Computed values

Formula, Space group, Case, Method, Remark, Result
isolated slab with 8 metal-atom layers built from bulk P21/c Hf0.5Zr0.5O2 in the (110) orientation, -, "Hf and Zr in alternate planes, with 1 H2O taken up on each face per 38 Å² cell", PBEsol on r2SCAN+rVV10 geometries, not checked against measurements, energy relative to the bulk monoclinic (P21/c) phase and free H2O at 0 K 205.5 meV per cation; energy of the crystal that it was cut from relative to the bulk monoclinic (P21/c) phase 0.1 meV per cation
low-density amorphous InGaZnO4 (5.53 g/cm³), -, "Ga atom (bonded to 5 O; 3.74 Å from the defect) at an O vacancy (charge 0; the missing O was bonded to 2 In and 1 Ga; nearest metals Ga at 1.2 Å, In at 1.8 Å, In at 2.6 Å, Ga at 3.3 Å and Zn at 3.6 Å)", LAK on r2SCAN geometries, "such values missed their lab check; a learned potential made the glass; the sign means little, as η is near 1", quadrupole coupling C_Q of ⁷¹Ga 7.4 MHz
oxygen–rhodium neutral-atom pair in isolation, -, "lowest electronic state found, classical scattering by the repulsive part of the potential, Rh striking O at rest, by laboratory energy", scalar-relativistic r2SCAN, not checked against measurements, nuclear stopping cross section (at 743 eV) 435 eV Å²; nuclear stopping cross section (at 2230 eV) 809 eV Å²; nuclear stopping cross section (at 7432 eV) 1410 eV Å²; nuclear stopping cross section (at 22296 eV) 1940 eV Å²
GaN, -, "native Ga interstitial, charge +1, atom: N with 5 Ga at 2.01 to 2.10 Å, 2.1 Å from the defect", r2SCAN ΔSCF, such values missed their lab check, core-level N 1s binding-energy shift (relative to the perfect crystal) 0.77 eV; initial-state part of the N 1s shift (relative to the perfect crystal) 1.07 eV; final-state (screening) part of the N 1s shift (relative to the perfect crystal) -0.30 eV
"SiH4 adsorbed on Mo(110), with half a layer of O in threefold hollows (2×1)", -, "coverage 0.89 per nm², reacted: split into SiH3 (on O) and H (on Mo), 1 Si-H bond opened", RPBE, not checked against measurements; other products may be lower, reactive adsorption energy from the gas (negative if exothermic) -0.51 eV
clean Cu(111) surface, -, "reaction HfCp(NMe2)3 → C11H22HfN3* + H* (by C-H scission; HfCp(NMe2)3 = (cyclopentadienyl)tris(dimethylamido)hafnium) at a full inhibitor layer of trichloro(propyl)silane (bound by Si(nPr)Cl3 → SiC3H7Cl2* + Cl*; 2.0 per nm²), 1.48 nm² cell, gas at 10 Pa", transition-state theory on r2SCAN+rVV10, "not checked against measurements; a product has no bond to the surface, and might desorb; the inhibitors move aside, over an unknown barrier; with estimated vibrations", log10 of the reverse rate constant in s⁻¹ (250 °C) 8.5
HI adsorbed on Ru(0001) precovered with 1 ML H in fcc hollows, -, "coverage 0.99 per nm², intact", r2SCAN+rVV10, -, deformation energy of the surface 0.00 eV; deformation energy of the adsorbate 0.00 eV; interaction energy of the deformed adsorbate and surface -0.26 eV; nonlocal dispersion term of the adsorption energy -0.18 eV; zero-point energy change on adsorption 0.02 eV; highest harmonic wavenumber of the adsorbate 2270 cm-1
α-Al2O3, -, "substitutional C impurity at the Al site adjacent to an O vacancy defect, charge +1, C1 symmetry, atom: the defect's C, with 2 O as neighbours", DFT (r2SCAN), -, bond angle O-C-O 113 degrees
gas-phase reaction [BMe2Br]2 → 2 BMe2Br, -, -, ωB97M(2)//PBE0-D3(BJ), not checked against measurements; the dimer is a loose pair, dissociation enthalpy at 298 K 12.5 kJ/mol
non-crystalline SiO2 carrying 4.1 OH per nm² of surface, -, "C atom (bonded to 3 H and In; C-In 2.18 Å; one of 2 alike) of intact adsorbed InMe3, coverage 0.69 per nm²", PBEsol ΔSCF on r2SCAN+rVV10 geometries, "not checked against measurements; one small patch, and a learned potential made the glass; the surface is metastable, as it has a lower form", core-level C 1s binding-energy shift (relative to C bonded to 3 H and In in gaseous InMe3) -0.39 eV
otherwise adsorbate-free GaAs(110) surface, -, "reaction AsH2* → AsH* + H* (decomposition of an adsorbed fragment; the group's H moves to a surface As atom that is three or more bonds from its site, and its As atom bonds to a surface As atom that is three or more bonds from its site) at two bonded surface atoms (Ga-AsH2 and As-H), 1.35 nm² cell", r2SCAN+rVV10, -, H-As distance at the transition state (a bond that the reaction forms) 1.51 Å; As-As distance at the transition state (a bond that the reaction forms) 3.13 Å; As-H distance at the transition state (a bond that the reaction breaks) 3.09 Å; lower bound on the transition state's imaginary frequency 39 cm-1
HfO2, Pca21, "Si on Hf's site, charge +1, spin 1/2, about C1 symmetry, nucleus: Hf with 7 O at 2.01 to 2.48 Å, 2.48 Å from the atom with the most spin", r2SCAN on HSE06 geometries, the electron may be partly the host's own, net spin on the atom (in its Voronoi cell) -0.004 electrons
gaseous Co(NO)(PF3), -, name: nitrosyl(trifluorophosphine)cobalt, ωB97M-V//ωB97X-D3(BJ), not checked against measurements; spin-contaminated, adiabatic ionization energy 7.16 eV
BPSG with an atomic ratio B:P:Si = 3:2:14 (modeled as Si28B6P4O75), -, "reaction B-O + HF → B-F + H-O of one molecule with one B-O bond, at the bond with the lowest transition state found", PBE0-D3(BJ) on r2SCAN+rVV10 geometries, "barely checked against measurements; the glass is a bond-switching model; probably about 0.2 eV too low, to judge by coupled cluster on molecules; the molecule may have easier ways to react; the attacked bond doesn't fully break", activation barrier (from the molecule's lowest state beside the bond) 1.00 eV
water attack on Si(GeH3)2(SiH3)–H (molecular model of SiGe) with Si–H bond scission in the aqueous phase, -, "3 further explicit waters, in pure water, associative path", PBE0-D3(BJ)/SMD//B3LYP-D4, "this method missed its lab check; in ωB97M-V/SMD it lies below a neighboring minimum, so is no barrier from that side", "Gibbs energy of the first transition state relative to the separated reactants (Si-O forms and 2 H transfers, 25 °C) 107.4 kJ/mol"
Si3Ge (P-4m2) with Te on 6.25% of the Ge sites (7.5×10²⁰ cm⁻³), -, "ordered alloy, periodic array of neutral dopants, at the undoped r2SCAN lattice", DFT (r2SCAN), the same calculation in HSE06 missed its lab check, change from spin-orbit coupling in the optical effective mass (undoped host with as many electrons in rigid bands) 0.0 %